Calculated properties

Task: estimate the r2SCAN+rVV10 result for Ag2ScCl5 (space group Cmcm, No. 63).
Answer: minimum Sc–Cl interatomic distance 2.40 Å and minimum Ag–Cl interatomic distance 2.61 Å